We ran HSEsol on InAlN2 (Pna2_1, No. 33) and found that its energy of formation is -0.80 eV per atom.
When a (01-12)-oriented surface of NiAl2GeO6 (R3, No. 146) is calculated with r²SCAN+U, the surface energy is 1.67 J/m².
We ran HSE on InAlSb2 (P-4m2, No. 115) and found that its calculated least direct gap is 1.27 eV.
When BeGeN2 (Pmc21) is calculated with HSE06 with spin-orbit coupling where it matters, over all directions, the mean electron mass is 0.31 electron masses.